DFT results

We ran PBEsol ΔSCF on r2SCAN geometries on Zn on Y's site in cubic Y2O3 in Ia-3 (charge -1, on the Y site with 6 O at 2.28 Å, atom: Y with 6 O at 2.23 to 2.34 Å, 3.4 Å from the defect) (remark: such values missed their lab check, which had only other elements) and found that its Y 3d core-level shift relative to the same site in the perfect crystal is -0.35 eV and its Y 3d binding energy minus its site-averaged value in the defect-free lattice is -0.38 eV.